Task: estimate the harmonic transition-state theory on rev-vdW-DF2 result for the reaction Mo(NH3)Cp2* → Mo(NH2)Cp2* + H* on Mo/N-terminated β-Mo2N(001) (remark: this method missed its lab check on barriers; an adsorbate's ring lies on the surface, and has nearly left its metal).
Answer: log10 of the rate constant of the forward reaction in s⁻¹ at 200 °C 5.9, log10 of the rate constant of the forward reaction in s⁻¹ at 300 °C 6.9, log10 of the rate constant of the forward reaction in s⁻¹ at 400 °C 7.7 and log10 kb (s⁻¹ per site, unit coverages) at 300 °C 0.9

Q: What does DD-PBE0 on HSE06 geometries give for a Zn antisite on the Ga site complexed with Li substituting for Zn in InGaZnO4 [No. 10] (Ga and Zn ordered in rows, charge +1, spin 3/2, about C1 symmetry)?
A: The total net spin on gallium atoms is -0.04 electrons, the total net spin on indium atoms is -0.01 electrons, the total net spin on lithium atoms is -0.01 electrons, the total net spin on oxygen atoms is 3.03 electrons and the total net spin on zinc atoms is 0.03 electrons.

Task: estimate the RPBE on rescaled r²SCAN geometries result for a single Ar atom inserted into amorphous WN (in one cell, at the highest saddle of the easiest endless path, with nearby atoms W 2.22, N 2.35, N 2.41, W 2.47, N 2.54 Å away, without zero-point energy) (remark: not checked against measurements; a most stable site has a host atom moved to another place, and a lower one may have been missed; for H in metallic glasses such barriers are mostly above the measured ones; a learned potential made the glass).
Answer: energy barrier to diffusion E_diff 4.45 eV

Q: What does r²SCAN+rVV10 give for a C atom (bonded to H and 2 C, and to 2 Mo of the surface) of intact adsorbed 2,2,6,6-tetramethyl-3,5-heptanedione (enol) on pristine molybdenum (110) substrate (coverage 0.65 per nm²)?
A: The bond length d(C-H) is 1.08 angstrom, the min. C-C bond distance is 1.46 angstrom, the max. C-C bond distance is 1.47 angstrom, the shortest C(adsorbate)–Mo(surface) bond length is 2.44 angstrom, the distance from C to the farthest surface Mo atom bonded to it is 2.48 angstrom and the vertical position with respect to the top non-H surface atom prior to adsorption is 2.2 angstrom.

Q: What does r²SCAN ΔSCF on r²SCAN+rVV10 geometries give for an N atom (in C4H12NSi; bonded to 2 C and Si; accepting an H bond from O) of the adsorbed product of the step O-H* + SiH2(NEt2)2 → O-SiH2(NEt2)* + HNEt2 on Si(100)-(2×1), with one OH and one H on each dimer, and every OH on the same side of the row (coverage 0.85 per nm²) (remark: its lab check passed, but had no case like this; the surface is metastable, as it has a lower form; the product may have lower forms)?
A: The binding energy Eb of the nitrogen 1s level with respect to the vacuum level of the surface without adsorbates (calibrated to one measured line) is 403.44 eV.

Q: What does r²SCAN give for a Li interstitial complexed with In substituting for Hf in monoclinic HfO2 [No. 14] (charge 0, atom: In with 7 O at 2.14 to 2.44 Å and 1 Li at 2.36 Å, part of the defect)?
A: The In Bader charge q (ground state) is 1.97 e.

Task: estimate the r²SCAN result for a free-standing 1.22 nm thick (101) film of Al3Zr [I4/mmm] (D023 structure, 25 atomic layers, both faces Al-terminated and cut 0.49 Å above the next Al layer).
Answer: Fermi-level DOS per atom 0.596 states/(eV atom)

Task: estimate the r²SCAN result for Sc substituting for Zr complexed with Hf substituting for Zr in baddeleyite (ZrO2) (charge -1, atom: Sc with 7 O at 2.07 to 2.33 Å, part of the defect).
Answer: Sc Bader charge q (ground state) 2.11 e

Q: What does optB86b-vdW on r²SCAN geometries give for Rh diffusion via vacancies in W [No. 223] (on W's site, paired with a vacancy of W) (remark: the same calculation in r2SCAN missed its lab check on differences between solutes)?
A: The Ea for diffusion, equilibrium cv is 6.48 eV and the activation energy for diffusion with a frozen-in vacancy concentration is 2.87 eV.

Task: estimate the LAK on r²SCAN geometries result for an In atom (bonded to 6 O at 2.13 to 2.32 Å) in amorphous In-Ga mixed oxide with a molar In-to-Ga ratio of 1:5 (defect-free, quenched sample 8) (remark: such values missed their lab check, which had only other elements; a learned potential made the glass).
Answer: quadrupole coupling constant C_Q of ¹¹⁵In -137 MHz

Task: estimate the r²SCAN result for an O atom (bonded to 2 In and 2 Zn; 3.17 Å from the defect) at an O vacancy with one H 2.6 Å away (charge -1; as H on metal; the missing O was bonded to 2 In and 1 Zn; the metals nearest to the vacant site are Zn at 1.7 Å, In at 1.7 Å, In at 1.9 Å, In at 3.2 Å and Zn at 3.7 Å) in amorphous In-Zn oxide (In:Zn = 1:2) (remark: such values missed their lab check; a learned potential made the glass; metals trap two of the electrons, and in HSE06 such forms are almost never as stable as charge +1; the sign means little, as η is near 1).
Answer: ¹⁷O quadrupolar coupling constant C_Q 0.97 MHz and asymmetry parameter η of the electric field gradient tensor 0.94

Q: What does LAK on r²SCAN geometries give for an O atom (bonded to 1 In and 3 Ga; 2.75 Å from the defect) at an O vacancy holding two H (charge +2; as one H on metal and a hydroxyl; the missing O was bonded to 1 In and 2 Ga; nearest metals Ga at 1.9 Å, In at 2.2 Å, Ga at 2.5 Å, Ga at 2.8 Å and Ga at 3.6 Å) in amorphous In-Ga mixed oxide with a molar In-to-Ga ratio of 1:2 (remark: such values missed their lab check; a learned potential made the glass)?
A: The ¹⁷O quadrupolar coupling constant C_Q is 1.95 MHz.

Task: estimate the optB88-vdW//rev-vdW-DF2 result for SiH3SiHSiH3 adsorbed on Ni/Si-terminated NiSi(111) precovered with 1.9 dmap per nm² (1.54 nm² cell, dmap: 1-dimethylamino-2-propoxide) (remark: the same calculation in rev-vdW-DF2 missed its lab check on clean surfaces; the layer has a lower arrangement that the search missed).
Answer: formation energy with SiH4(g) and H2(g) as reference states -0.90 eV

Task: estimate the ωB97M-V/SMD//B3LYP-D4 result for Si-Si bond breaking in Si(OH)2-Si by OH⁻/N(CH3)4⁺ in water, edge site, ten-atom Si cage with H termination, (100)-face cluster model (3 further explicit waters, etchant at 1 mol/L, its parts already together, associative path) (remark: this method missed its lab check).
Answer: electronic energy of the entrance-channel complex relative to the separated-reactant asymptote -100.6 kJ/mol, electronic energy of TS1 (Si–O bond formation) relative to the isolated reactants -44.4 kJ/mol, ΔE_elec of the first intermediate (adduct) vs. separated reactants -89.4 kJ/mol, electronic energy of TS2 (Si–Si bond cleavage) relative to separated reactants -84.7 kJ/mol, electronic energy of the second intermediate (bond cleaved, new group on the central atom) relative to the separated reactants -123.7 kJ/mol and TS3 electronic energy (H transfer, vs. free reactants) -94.4 kJ/mol

Q: What does r²SCAN give for migration of the Ag interstitial in HfSiO4 [No. 141] (path: the lowest for long-range travel along one line, charge 0) (remark: a rival form or path lies close; not checked against measurements)?
A: The volume of migration, defined as +∂Em/∂p is -1.0 Å3.

Task: estimate the rev-vdW-DF2//r²SCAN+rVV10 result for the etch step (*Ge)Si(OH)3 + HF(g) → *GeH + SiF(OH)3(g) (HF breaking the last Si-Ge back bond) on Ge(111) surface with each topmost Ge atom bonded to one H atom (1.25 nm² cell) (remark: r2SCAN+rVV10 missed its lab check on barriers).
Answer: intrinsic activation barrier (referenced to the adsorbed reactants) 1.47 eV, ETS (relative to separated reactants) 0.98 eV and backward activation energy Ea,b (adsorbed products as reference) 2.17 eV